PET-MAD-S 1.6 (machine-learned potential) gives rhombohedral Li2CsAsBr6 in R-3 a VRH shear modulus G of 7.16 GPa, an E_VRH of 18.36 GPa, a stiffness matrix element C11 of 30.72 GPa, a stiffness matrix element C12 of 8.61 GPa, a stiffness matrix element C13 of 6.96 GPa and a stiffness matrix element C33 of 21.96 GPa.
DFT (r2SCAN) gives tetragonal AlZnBO4 in I-4 (remark: doubtful) a hole conductivity effective mass (directional harmonic mean) of 7.701 m0.